Computed values

Calculations on silver metaborate (C2/c, monoclinic) with r2SCAN yield a calculated band gap of 2.00 eV.
Calculations on a thin (110)-oriented layer of GdPtSi (t ≈ 7 Å, outermost Pt atoms replaced with Au) with HSEsol yield a calculated band gap of 0.00 eV.
Calculations on the (1 0 0) surface of Tl2HgSnTe4 (I-42m, tetragonal) (film thickness 16.8 Å) with HISS+SOC yield a calculated band gap of 1.13 eV.
With HSE12, we obtain for Ga4Te2SeS (Pm, monoclinic) a calculated band gap of 1.46 eV.